{"formula": "Gd3Cu3Sb4", "sg": "I-43d", "case": "neutral Sb-on-Cu antisite, 40-atom cell", "xc": "GGA-PBEsol", "remark": "doubtful", "net spin magnetization integrated over the cell [Bohr magnetons]": 82.62, "largest on-site spin moment [Bohr magnetons]": 6.936}
{"formula": "Ta8Co", "sg": "I4/mmm", "case": "(110) surface, 6.8 Å film", "xc": "r²SCAN", "surface energy per unit area [J/m^2]": 2.8}
{"formula": "WAl4", "sg": "#8", "case": "Mo at the W position (10-fold site), substituted fraction x = 1/6", "xc": "GGA-PBEsol", "N(E) within ~0.4 eV of EF [states/eV per atom]": 0.338}
{"formula": "Pt4Ni3Ga", "sg": "#139", "case": "(100) surface plane, 5.8 Å thick", "xc": "GGA-PBEsol", "mean nearest-neighbour (NN) spacing [Å]": 2.560, "slab thickness between the outermost nuclei [Å]": 4.208, "shortest interatomic distance [Å]": 2.522}
{"formula": "Nb3VGa2C2", "sg": "#156", "case": "Al at the Ga position (next to 6 Ga, 3 Nb and 3 V), substituted fraction x = 1/8", "xc": "HSE", "N(E) within ~0.4 eV of EF [states/eV per atom]": 0.344}
{"formula": "PbFCl-type GdOCl", "case": "(100) surface plane, 9.7 Å thick", "xc": "HSE", "calculated Eg [eV]": 5.2}
{"formula": "Hf3Ti2TaN6", "sg": "#12", "case": "(010) surface plane, 9.3 Å thick", "xc": "r²SCAN", "surface energy per unit area [J/m^2]": 2.7}
{"formula": "GaAl2AsSb2", "sg": "#119", "case": "(100) surface plane, 10.6 Å thick", "xc": "r²SCAN+D3(BJ)-ATM", "electron affinity χ [eV]": 4.2}
{"formula": "Pt5NiGe4", "sg": "Amm2", "case": "(010) surface, 5.2 Å film", "xc": "MACE-MPA-0 (machine-learned potential)", "surface energy per unit area [J/m^2]": 1.1}
{"formula": "Pt5Zn4Ga", "sg": "#123", "case": "(101) surface plane, 8.4 Å thick", "xc": "vdW-DF2", "N(E) within ~0.2 eV of EF [states/eV per atom]": 0.293}
{"formula": "La4RhPd", "sg": "#124", "case": "neutral La vacancy, 24-atom supercell", "xc": "GGA-PBEsol", "N(E) within ~0.4 eV of EF [states/eV per atom]": 1.135}
{"formula": "Sn6Si5C", "sg": "#8", "xc": "GGA-PBEsol", "heat of formation [eV per atom]": 0.3}
{"formula": "NiCu4Al5", "sg": "#123", "case": "(101) surface plane, 5.8 Å thick", "xc": "GGA-PBEsol", "vacuum work function [eV]": 4.3}
{"formula": "ZrPd5Ag2", "sg": "#139", "case": "(100) surface plane, 4.0 Å thick", "xc": "EV93", "remark": "doubtful", "N(E) within ~0.2 eV of EF [states/eV per atom]": 0.353}
{"formula": "HfZr3S7Se", "sg": "P3m1", "xc": "M06", "calculated max. energy gap near EF [eV]": 1.973, "calculated HOMO-LUMO gap [eV]": 1.973}
{"formula": "Cr4AgZnSe8", "sg": "#119", "case": "I at the Se position (next to 1 Ag and 3 Cr), substituted fraction x = 1/16", "xc": "HISS", "net spin magnetization integrated over the cell [Bohr magnetons]": 23.1, "largest on-site spin moment [Bohr magnetons]": 3.196}